First-principles data

## silver hexafluorotantalate (space group P-31c)
r²SCAN results
average second-order on-site IFC of Ag atoms: 54 N/m
average second-order on-site IFC of Ta atoms: 711 N/m
average second-order on-site IFC of F atoms: 149 N/m

## Y2As4O9 (space group P-1)
r²SCAN results
average second-order on-site IFC of Y atoms: 200 N/m
average second-order on-site IFC of As atoms: 399 N/m
average second-order on-site IFC of O atoms: 221 N/m

## C7H7KO6S (space group P-1)
r2SCAN+rVV10 results
average second-order on-site IFC of K atoms: 42 N/m
average second-order on-site IFC of H atoms: 240 N/m
average second-order on-site IFC of C atoms: 792 N/m
average second-order on-site IFC of O atoms: 441 N/m
average second-order on-site IFC of S atoms: 1173 N/m

## Cu3MgO6H6Cl2 (space group P-3m1)
r2SCAN+rVV10 results
average second-order on-site IFC of Cu atoms: 224 N/m
average second-order on-site IFC of Mg atoms: 158 N/m
average second-order on-site IFC of O atoms: 410 N/m
average second-order on-site IFC of H atoms: 263 N/m
average second-order on-site IFC of Cl atoms: 46 N/m

## WBiO4F (space group C2/m)
r²SCAN results
average second-order on-site IFC of Bi atoms: 187 N/m
average second-order on-site IFC of W atoms: 1071 N/m
average second-order on-site IFC of O atoms: 263 N/m
average second-order on-site IFC of F atoms: 81 N/m

## RuCoSr2O6 (space group C2/m)
r2SCAN+U results
average second-order on-site IFC of Sr atoms: 97 N/m
average second-order on-site IFC of Co atoms: 222 N/m
average second-order on-site IFC of Ru atoms: 542 N/m
average second-order on-site IFC of O atoms: 176 N/m

## VTaAg6S8 (space group P-4m2)
r2SCAN+rVV10 results
average second-order on-site IFC of Ag atoms: 69 N/m
average second-order on-site IFC of Ta atoms: 383 N/m
average second-order on-site IFC of V atoms: 298 N/m
average second-order on-site IFC of S atoms: 150 N/m

## SnCd2GeAs4 (space group I-4)
r2SCAN+rVV10 results
average second-order on-site IFC of Cd atoms: 90 N/m
average second-order on-site IFC of Sn atoms: 166 N/m
average second-order on-site IFC of Ge atoms: 177 N/m
average second-order on-site IFC of As atoms: 151 N/m

## In2TeSe4 (space group I4/m)
r2SCAN+rVV10 results
average second-order on-site IFC of In atoms: 134 N/m
average second-order on-site IFC of Te atoms: 77 N/m
average second-order on-site IFC of Se atoms: 105 N/m

## LiMn3H6Se8O24 (space group R-3)
r2SCAN+U results
average second-order on-site IFC of Li atoms: 37 N/m
average second-order on-site IFC of Mn atoms: 337 N/m
average second-order on-site IFC of H atoms: 213 N/m
average second-order on-site IFC of Se atoms: 536 N/m
average second-order on-site IFC of O atoms: 275 N/m

## scheelite-type barium molybdate
r²SCAN results
average second-order on-site IFC of Ba atoms: 94 N/m
average second-order on-site IFC of Mo atoms: 954 N/m
average second-order on-site IFC of O atoms: 241 N/m

## HoNa3Cl6 (space group P21/c)
r2SCAN+rVV10 results
average second-order on-site IFC of Na atoms: 31 N/m
average second-order on-site IFC of Ho atoms: 179 N/m
average second-order on-site IFC of Cl atoms: 60 N/m

## Fe2Ta4N (space group Fd-3m)
r²SCAN results
average second-order on-site IFC of Ta atoms: 254 N/m
average second-order on-site IFC of Fe atoms: 176 N/m
average second-order on-site IFC of N atoms: 252 N/m

## Mo2CrLiO8 (space group P-1)
r2SCAN+U results
average second-order on-site IFC of Li atoms: 38 N/m
average second-order on-site IFC of Cr atoms: 350 N/m
average second-order on-site IFC of Mo atoms: 913 N/m
average second-order on-site IFC of O atoms: 271 N/m

## RuBaSbO6 (space group P312)
r²SCAN results
average second-order on-site IFC of Ba atoms: 81 N/m
average second-order on-site IFC of Ru atoms: 590 N/m
average second-order on-site IFC of Sb atoms: 541 N/m
average second-order on-site IFC of O atoms: 215 N/m

## 3R-MoSeS (space group R3m)
r2SCAN+rVV10 results
average second-order on-site IFC of Mo atoms: 382 N/m
average second-order on-site IFC of Se atoms: 198 N/m
average second-order on-site IFC of S atoms: 199 N/m